First-principles data

formula	symmetry	theory	net moment [μB per atom]
Sr8RuIrO12	R-3, rhombohedral	DFT-PBEsol	0.14